{"formula": "Mn3PdRh2Te3", "sg": "Imm2", "xc": "r²SCAN", "volume [Å³ per atom]": 19.8}
{"formula": "Cs2OsI6", "sg": "I4/mmm", "xc": "r²SCAN", "volume [Å³ per atom]": 43.1}